{"formula": "NaLiTaNbO6", "sg": "C2", "xc": "DFT-r2SCAN", "remark": "doubtful: it includes the strain energy of another functional's geometry", "energy relative to the composition-weighted average of Li2TaNbO6 and Na2TaNbO6 in their C2 forms [meV atom⁻¹]": -0.992}